Simulation summary

Calculations on tin tantalum fluoride (SnTaF7) in P2_1/m with DFT (r2SCAN) yield an energy above the hull (EAH) of 0.0 meV atom⁻¹, a cohesive energy Ec of 5.07 eV atom⁻¹, a mass density of 5.82 g cm⁻³ and a formation enthalpy with spin-orbit coupling of -3.138 eV atom⁻¹.
Calculations on InSbSe in Pm (at 300 K) with r2SCAN+rVV10 yield a cubic anharmonic force as a percentage of the harmonic force at classical thermal displacements of 19, a percent 4-phonon contribution to τ⁻¹ of heat-carrying phonons of 13 and a 100 × κC/(κP + κC) of 1.